Simulation summary

At the DFT-PBE level, a Sb_Sn center (site 3 of 3) in Sn₃S₂Se₄ in #156 (sublattice concentration 1/12) (remark: doubtful: it includes the strain energy of another functional's geometry) shows an energy of substitution of 0.64 eV.

At the DFT-PBEsol level, an Al_Ge center (next to 1 Ge and 3 Si) in GeSi₂ in #1 (sublattice concentration 1/8) (remark: doubtful) shows an energy of substitution of 0.71 eV.

At the PET-OMat-S (machine-learned potential) level, a Zn_Si center in Ti₂SiGe in #47 (sublattice concentration 1/8) shows an energy of substitution of 0.50 eV.

At the DFT-r2SCAN level, a Si_P center in AlB₃P₂Sb₂ in #35 (sublattice concentration 1/8) shows an energy of substitution of 0.71 eV.

According to PBE+D3(BJ), a Bi_Hg center in Cd₂HgZnTe₄ in #82 (sublattice concentration 1/4) has an energy of substitution of 1.51 eV.

According to MACE-MPA-0 (machine-learned potential), a Fe_Ni center in CoPt₂NiSi₄ in #6 (sublattice concentration 1/4) has an energy of substitution of 0.09 eV.

At the DFT-PBEsol level, a Pd_Ag center in LiAg₂Ga in #225 (sublattice concentration 1/16) shows an energy of substitution of -0.75 eV.

According to MACE-MPA-0 (machine-learned potential), a N_C center (next to 1 Hf and 3 Si) in HfSiC₂ in #156 (sublattice concentration 1/18) (remark: doubtful: it relaxed to a cell whose proportions differ from the given one's by over 8%) has an energy of substitution of -1.61 eV.

According to DFT-PBE, an Al_Si center (next to 3 C) in GeSi₃C₃Sn in #156 (sublattice concentration 1/12) (remark: doubtful: it includes the strain energy of another functional's geometry) has an energy of substitution of -1.39 eV.

According to DFT-r2SCAN, a Sn_Al center in GaAlAs₂ in #115 (1-in-8 doping, with +2% equibiaxial strain parallel to (001)) (remark: doubtful: it includes the strain energy of another functional's geometry) has an energy of substitution of 1.97 eV.

At the DFT-PBEsol level, a Cd_Al center in AlInGa₂O₆ in #146 (sublattice concentration 1/4) shows an energy of substitution of 7.10 eV.

At the DFT-PBE level, As substituting for Si in A15 Mo3Si in Pm-3n (1 in 8) shows an energy of substitution of 1.15 eV.